First-principles data

When PtS<sub>10</sub>Ti<sub>4</sub> (C2/m, No. 12) ((001) plane strained biaxially by +3%, remaining dimensions unchanged) is calculated with r2SCAN+rVV10, the strain energy is 16.42 meV/atom and the avg. in-plane stress (+ = tension) is 4.589 GPa. We ran PET-OMat-S (machine-learned potential) on Ta7V (Pmmm) (-0.8% biaxial strain in the (100) plane) and found that its strain energy is 1.233 meV/atom and its avg. in-plane stress (+ = tension) is -1.443 GPa. We ran r2SCAN+D3(BJ) on In<sub>2</sub>MgS<sub>4</sub> (P6<sub>3</sub>mc, No. 186) (+1% uniaxial strain parallel to [1-100]) and found that its strain energy is 0.421 meV/atom and its applied uniaxial stress (σ > 0 for tension) is 0.577 GPa. When a two-dimensional structure of GeBiSbTe4 (biaxially strained in plane by +2.4%) is calculated with DFT (r2SCAN), the strain energy is 8.255 meV/atom and the average in-plane stress (tensile positive) is 2.412 N/m. When Cu<sub>2</sub>Rb<sub>2</sub>S<sub>4</sub>Ti (P4<sub>2</sub>/mcm, No. 132) (biaxial ε<sub>∥</sub> = +0.5%, (001) plane) is calculated with DFT-PBEsol, the strain energy is 0.207 meV/atom and the avg. in-plane stress (+ = tension) is 0.430 GPa. When La4NiPdN4 (Cmmm) (+3.6% biaxial strain in the (001) plane) is calculated with PET-OMat-S (machine-learned potential), the strain energy is 27.58 meV/atom and the avg. in-plane stress (+ = tension) is 6.625 GPa. When PtRh<sub>3</sub>Y<sub>4</sub> (P4/mmm, No. 123) ((110) plane strained biaxially by +3%, remaining dimensions unchanged) is calculated with DFT (r2SCAN) (remark: doubtful), the strain energy is 26.92 meV/atom. We ran PET-MAD-S 1.6 (machine-learned potential) on Si-III (+1.2% uniaxial strain parallel to [001]) and found that its strain energy is 1.245 meV/atom and its applied uniaxial stress (σ > 0 for tension) is 1.832 GPa. We ran PET-OMat-S (machine-learned potential) on Al<sub>2</sub>Ho (Fd-3m, No. 227) (+2.4% uniaxial strain parallel to [001]) (remark: not the ground state) and found that its strain energy is 5.367 meV/atom and its applied uniaxial stress (σ > 0 for tension) is 3.491 GPa. When ilmenite-type GeO<sub>3</sub>Zn (R-3, No. 148) (biaxial ε<sub>∥</sub> = -0.75%, (11-20) plane) is calculated with PET-MAD-S 1.6 (machine-learned potential), the strain energy is 1.197 meV/atom and the avg. in-plane stress (+ = tension) is -2.619 GPa. We ran PET-OMAD-S (machine-learned potential) on Ti2MoGe2Si4 (C222) (+1.5% biaxial strain in the (100) plane) and found that its strain energy is 6.473 meV/atom and its avg. in-plane stress (+ = tension) is 4.822 GPa. When Hf<sub>3</sub>N<sub>6</sub>Sc<sub>2</sub>Y (C2/m, No. 12) (biaxial ε<sub>∥</sub> = +1%, (010) plane) is calculated with PET-OMAD-S (machine-learned potential), the strain energy is 3.331 meV/atom and the avg. in-plane stress (+ = tension) is 4.651 GPa. We ran PET-OMat-S (machine-learned potential) on AuCeOS (Cmme, No. 67) (under +1.8% shear between [010] and [001]) and found that its strain energy is 0.218 meV/atom and its shear component of the stress tensor is 0.209 GPa. When Ba2TlPCl2 (P-6m2) (+4.5% biaxial strain in the (0001) plane) is calculated with DFT (r2SCAN), the strain energy is 23.64 meV/atom and the avg. in-plane stress (+ = tension) is 2.423 GPa. We ran PET-MAD-S 1.6 (machine-learned potential) on O<sub>3</sub>PbZr (Amm2, No. 38) (under +1.5% shear between [100] and [010]) and found that its strain energy is 0.744 meV/atom and its shear component of the stress tensor is 1.076 GPa. When In3Al3P4As2 (P3m1) (+2% biaxial strain in the (0001) plane) is calculated with GFN1-xTB (tight binding), the strain energy is 6.466 meV/atom and the avg. in-plane stress (+ = tension) is 2.204 GPa. We ran PET-MAD-S 1.6 (machine-learned potential) on Cs<sub>2</sub>PbTe<sub>2</sub> (Ibam, No. 72) (biaxial ε<sub>∥</sub> = +2.4%, (001) plane) and found that its strain energy is 5.009 meV/atom and its avg. in-plane stress (+ = tension) is 0.602 GPa. When AlGa<sub>3</sub>O<sub>6</sub> (R3, No. 146) ((0001) plane strained biaxially by +3%, remaining dimensions unchanged) is calculated with CHGNet 0.3.0 (machine-learned potential), the strain energy is 24.57 meV/atom and the avg. in-plane stress (+ = tension) is 12.45 GPa. When tetragonal CrPt2Cd (#123) (uniaxially strained by +1.2% along [110]) is calculated with MACE-MPA-0 (machine-learned potential), the strain energy is 0.839 meV/atom and the applied uniaxial stress (σ > 0 for tension) is 1.404 GPa. When tetragonal NaGaTe2 (#115) (biaxially strained by -0.5% in the (001) plane) is calculated with PET-OMat-S (machine-learned potential), the strain energy is 0.247 meV/atom and the avg. in-plane stress (+ = tension) is -0.224 GPa. We ran rMS-RPBEl on Al<sub>3</sub>As<sub>2</sub>B<sub>4</sub>P<sub>5</sub> (Imm2, No. 44) (biaxial ε<sub>∥</sub> = -0.75%, (010) plane) and found that its strain energy is 1.474 meV/atom and its avg. in-plane stress (+ = tension) is -1.854 GPa. We ran WC on PbTe (P6<sub>3</sub>/mmc, No. 194) (+1% uniaxial strain parallel to [0001]) and found that its strain energy is 0.400 meV/atom, its applied uniaxial stress (σ > 0 for tension) is 0.398 GPa and its median of the optical transition energies is 2.147 eV. When chalcopyrite BCuSe<sub>2</sub> ((001) plane strained biaxially by -4.5%, remaining dimensions unchanged) is calculated with PET-MAD-S 1.6+D3(BJ) (machine-learned potential), the strain energy is 52.44 meV/atom and the avg. in-plane stress (+ = tension) is -12.69 GPa. We ran DFT-PBEsol on CePt2Zn3 (P6/mmm) (-3% biaxial strain in the (0001) plane) and found that its strain energy is 18.04 meV/atom and its avg. in-plane stress (+ = tension) is -6.156 GPa. When Co<sub>5</sub>NbTi<sub>4</sub> (P4/mmm, No. 123) (biaxial ε<sub>∥</sub> = -1.6%, (100) plane) is calculated with SevenNet-0 (machine-learned potential), the strain energy is 0.889 meV/atom and the avg. in-plane stress (+ = tension) is -0.656 GPa. We ran DFT (r2SCAN) on GaInO<sub>6</sub>Sc<sub>2</sub> (R3, No. 146) (-0.75% uniaxial strain parallel to [11-20]) and found that its strain energy is 0.469 meV/atom and its applied uniaxial stress (σ > 0 for tension) is -1.594 GPa. We ran SevenNet-l3i5 (machine-learned potential) on Sr4Ni3PdIn4 (Pm) (+2% biaxial strain in the (010) plane) and found that its strain energy is 2.382 meV/atom and its avg. in-plane stress (+ = tension) is 0.764 GPa. We ran CHGNet 0.3.0 (machine-learned potential) on Al4Se4TeS (Pmm2) (-1.5% biaxial strain in the (100) plane) and found that its strain energy is 1.241 meV/atom and its avg. in-plane stress (+ = tension) is -0.480 GPa. When GeI<sub>3</sub> (R-3, No. 148) (biaxial ε<sub>∥</sub> = +3%, (10-10) plane) is calculated with PBEsol+D3, the strain energy is 5.372 meV/atom and the avg. in-plane stress (+ = tension) is 0.681 GPa. When SrBi2SnO6 (R3) (-1.6% biaxial strain in the (10-10) plane) is calculated with DFT (r2SCAN), the strain energy is -3.623 meV/atom and the avg. in-plane stress (+ = tension) is 0.201 GPa. We ran DFT-PBEsol on Au<sub>5</sub>CuIn<sub>2</sub> (Pmm2, No. 25) ((010) plane strained biaxially by +2%, remaining dimensions unchanged) and found that its strain energy is 11.25 meV/atom and its avg. in-plane stress (+ = tension) is 5.035 GPa. When C<sub>18</sub>H<sub>8</sub>N<sub>4</sub>O<sub>2</sub> (C2/m, No. 12) (-1% uniaxial strain parallel to [100]) is calculated with r2SCAN+D3(BJ), the strain energy is 0.038 meV/atom and the applied uniaxial stress (σ > 0 for tension) is -0.101 GPa.